| Compound | Space group | Theory | Result |
|---|---|---|---|
| C6H6N2O2 | P2_1/c | r2SCAN+rVV10 shifted to the HSE06 gap | refractive index at 589 nm (along c) 1.84; refractive index at 589 nm (along b) 2.22; refractive index at 589 nm (perpendicular to the bc plane) 2.85 |
| HoAs | Fm-3m | DFT (r2SCAN) | shear modulus 60.7 GPa; Young's modulus 147 GPa; Poisson ratio 0.21; density 8.28 g/cm³; hydrostatic bulk modulus 84.9 GPa; universal anisotropy index 0.48 |
| SrLa5As6 | C2/m | r2SCAN+rVV10 | states at the Fermi level 0.57 per eV per atom |
| Cu2WTe4 | I-42m | r2SCAN+rVV10 | electrons per atom (filled shells, Cu 3d) 9.7; band centre from the valence band top (filled shells, Cu 3d) -2.97 eV; electrons per atom (filled shells, W 5d) 5.1; band centre from the valence band top (filled shells, W 5d) -2.96 eV; electrons per atom (filled shells, Te 5s) 1.8; band centre from the valence band top (filled shells, Te 5s) -11.34 eV |